Computed values

transition-state theory on optB88-vdW//r2SCAN+rVV10 run on bare Mo(110), reaction C2H5O* + H2O → EtOH + OH* at a full inhibitor layer of ethanol (bound by EtOH → C2H5O* + ½ H2; 5.9 per nm²), 1.54 nm² cell, gas at 10 Pa (remark: r2SCAN+rVV10 missed its lab check on layers' densities and losses; a barrierless path may exist; includes a rearrangement of the surface; the reference surface relaxed to a lower form) finished: log10 of the first-order rate constant for reaction of the adsorbed species, in s⁻¹, at 250 °C = 13.0
HSE06 run on interstitial H in amorphous In-Ga-Zn oxide (In:Ga:Zn = 3:1:1) (remark: a learned potential made the glass; not checked against measurements; in r2SCAN it would probably ionise first at some sites) finished: standard deviation of the minimum single-jump activation energy across sites (H hopping among metals, charge -1) = 0.30 eV
scalar-relativistic CCSD(T) run on isolated Nb⁰–Re⁰ atom pair, lowest-energy state found, zero impact parameter, as a function of c.m. collision energy (remark: not checked against measurements; lacks spin-orbit coupling, which matters here) finished: r_min at 1 eV = 1.627 Å
a collision-limit estimate on PBE0-D3(BJ) run on gas-phase reaction [La(tBu)3]2 → 2 La(tBu)3 (remark: not checked against measurements) finished: log10(k∞,max/s⁻¹) at 200 °C = 4.5, log10(k∞,max/s⁻¹) at 300 °C = 7.6, log10(k∞,max/s⁻¹) at 400 °C = 9.7
PBEsol run on orthorhombic antipolar ZrO2 (space group No. 61, Pbca) containing yttrium on 6.25% of its cation sites and charge-balancing oxygen vacancies on 1.56% of its O sites, in-plane lattice fixed to the polar phase's (111) plane at -3% biaxial strain, most stable orientation of this phase, one Zr30Y2O63 special quasirandom structure (remark: not checked against measurements) finished: energy relative to the polar orthorhombic Pca2_1 film = -6.7 meV per formula unit
r2SCAN run on tungsten carbide (space group P-6m2), Si substituting for C (Si_C) (remark: not checked against measurements) finished: E_sol(Si), μ_Si = E_bulk(Si), μ_C = E(diamond) = 3.66 eV
r2SCAN run on gallium(III) oxide(001) slab (space group C2/m), β-gallia-type structure, axes b < c < a, β = 104°, 17.0 Å slab, relaxed in the 1×1 cell, cut between atomic planes 0.71 Å apart, with O outermost on both sides (remark: may depend on the slab's thickness; may be a surface state) finished: ionization potential (IP) of the highest occupied state = 7.06 eV
optB88-vdW//rev-vdW-DF2 run on reaction NH3* → NH2* + H* on Ru(0001) precovered with 2.0 tmm per nm², 1.02 nm² cell, tmm: trimethylenemethane (remark: not checked against measurements) finished: reaction energy at infinite separation of the adsorbed species = -0.32 eV